DFT results

DFT-r2SCAN predicts that interstitial H in amorphous InGaZnO4 (cooled at 3 K/ps) (charge -1, as a hydroxyl whose O is bonded to Ga at 1.97 Å, In at 2.23 Å, In at 2.58 Å, with the next O 1.71 Å from H) (remark: a learned potential made the glass; this method's wavenumbers just missed their lab check) has a harmonic O-H stretching frequency of 3192 1/cm, an O–H distance of 0.993 Å and a net Bader charge of H of 0.60 e.